Ba3Sc2O5I2 (I4/mmm) by HSE06+D3 => V/N 20.1 Å³/atom
ScBC (Cmcm) by DFT-r2SCAN => calculated bandgap energy 0.00 eV
SiTeS (P21/c) by DFT-r2SCAN => formation enthalpy -0.41 eV per atom
Th2PtAs2 (P6_3/mmc), (10-14)-oriented surface by r2SCAN+rVV10 => surface energy γ 1.43 J m⁻²
Cu2Cd3(AsO4)4 (P1) by r2SCAN+U => Debye average elastic wave velocity (vm) 2.16 km/s, fastest elastic wave speed in any crystal direction 5.34 km/s, minimum acoustic velocity v_min over all propagation directions 1.37 km/s, characteristic acoustic impedance of the polycrystalline material 18.7 MRayl, κ_min (Cahill, 300 K) 0.71 W m-1 K-1
SrZnOSe (P6_3mc) by DFT-r2SCAN => ρ_calc 4.98 g/cm³, energy relative to the most stable decomposition products -3 meV per atom, E_coh per atom 4.16 eV per atom
BaPd2InSn (P4/nmm) by DFT-r2SCAN => V/N 24.6 Å³/atom
PrAuTe2 (Pbcm), (110)-oriented surface by r2SCAN+rVV10 (remark: 4f levels left out) => VBM depth below vacuum 5.27 eV